Calculated properties

At the PBEsol level, Ti3TaAl4 (C2/m) shows a Debye temperature derived from elastic moduli of 486.1 K.

At the PBEsol level, YCuAu<sub>2</sub> (No. 123) shows a Debye temperature derived from elastic moduli of 169.6 K.

At the HSE06 level, PbCdSnSe<sub>3</sub> (No. 156) shows a Debye temperature derived from elastic moduli of 191.7 K.

According to PBEsol, TaRh2Ga (P4/mmm) has a Debye temperature derived from elastic moduli of 391.0 K.

According to LDA, LaSn<sub>3</sub>P<sub>4</sub> (No. 221) has a Debye temperature derived from elastic moduli of 300.9 K.

At the PBEsol level, RuNi<sub>2</sub>Cu (No. 187) shows a Debye temperature derived from elastic moduli of 451.1 K.

According to PET-OMAD-S (machine-learned potential), InAlBP<sub>3</sub> (No. 31) has a Debye temperature derived from elastic moduli of 457.9 K.

At the HSE06+D3(BJ) level, PdNiTe<sub>4</sub> (No. 10) shows a Debye temperature derived from elastic moduli of 255.2 K.

According to PBEsol, ScIn<sub>2</sub>Al (No. 119) has a Debye temperature derived from elastic moduli of 334.5 K.

At the PBEsol level, La<sub>2</sub>Co<sub>2</sub>Al (No. 71) shows a Debye temperature derived from elastic moduli of 160.5 K.

According to PET-OMAD-S (machine-learned potential), B<sub>4</sub>PAs<sub>2</sub>Sb (No. 25) has a Debye temperature derived from elastic moduli of 603.8 K.

According to PBEsol, K<sub>2</sub>Li<sub>2</sub>ThS<sub>4</sub> (No. 12) has a Debye temperature derived from elastic moduli of 250.2 K.

At the PBEsol level, MgZn3Se2Te2 (P3m1) shows a Debye temperature derived from elastic moduli of 219.9 K.

According to PBEsol, In<sub>3</sub>AlP<sub>2</sub>Sb<sub>2</sub> (No. 8) has a Debye temperature derived from elastic moduli of 256.3 K.

According to r2SCAN, Ca<sub>4</sub>GeS<sub>5</sub> (No. 79) has a Debye temperature derived from elastic moduli of 418.4 K.

According to PBEsol, trigonal O₈P₂SrTi (P3̄, No. 147) has a Debye temperature derived from elastic moduli of 425.1 K.

At the HSE06 level, MgScSe2 (R-3m) shows a Debye temperature derived from elastic moduli of 376.2 K.

At the PBEsol level, YSc<sub>2</sub>AlN<sub>4</sub> (No. 47) shows a Debye temperature derived from elastic moduli of 789.2 K.

According to PBEsol, delafossite PdCoO2 (R-3m) has a Debye temperature derived from elastic moduli of 513.0 K. When it is measured, the Debye temperature is 340 K (in the basal plane, from in-plane resistivity).

According to PBEsol, FrScTe<sub>2</sub> (No. 194) has a Debye temperature derived from elastic moduli of 173.8 K.

At the HSE12 level, LaPdTe (No. 187) shows a Debye temperature derived from elastic moduli of 252.8 K.

At the HSE06 level, Na<sub>2</sub>SnGeCl<sub>6</sub> (No. 146) shows a Debye temperature derived from elastic moduli of 127.9 K.

According to PBEsol, AlVO<sub>4</sub> (No. 12) has a Debye temperature derived from elastic moduli of 716.5 K.

At the SOGGA11 level, ordered Mg<sub>0.5</sub>Hg<sub>0.5</sub>S (No. 26) shows a Debye temperature derived from elastic moduli of 214.1 K.